DFT results

* Sc₂ZrC₂ (#166): r²SCAN ωp 3.37 eV, root mean square (RMS) electron velocity on the Fermi surface 4.20 ×10⁵ m/s, bulk resistivity × electron mean free path 18.5 ×10⁻¹⁶ Ω m², ωp,min 1.25 eV, largest principal plasma frequency 4.03 eV, resistivity scaling figure of merit ρλ for the best axis 12.9 ×10⁻¹⁶ Ω m²
* GdNiAl₄Ge₂ (#166): r²SCAN ωp 3.24 eV, root mean square (RMS) electron velocity on the Fermi surface 6.71 ×10⁵ m/s, bulk resistivity × electron mean free path 33.2 ×10⁻¹⁶ Ω m², ωp,min 1.96 eV, largest principal plasma frequency 3.72 eV, resistivity scaling figure of merit ρλ for the best axis 25.2 ×10⁻¹⁶ Ω m²